We ran r2SCAN+rVV10 on 2-atom Co cluster on the Ag(111) surface (lowest form found, unreacted with the surface) (remark: this method missed its lab check) and found that its binding energy per atom against isolated adatoms (positive if bound) is 0.22 eV, its energy to detach one atom as an isolated adatom is 0.44 eV and its binding energy per atom against free atoms (positive if bound) is 2.83 eV.

We ran rev-vdW-DF2 on CHCO adsorbed on Rh(111) and found that its net Bader charge on the adsorbate is -0.32 e, its work function change on adsorption (one adsorbate per 1.01 nm²) is 0.22 eV and its highest harmonic wavenumber of the adsorbate is 2968 cm-1.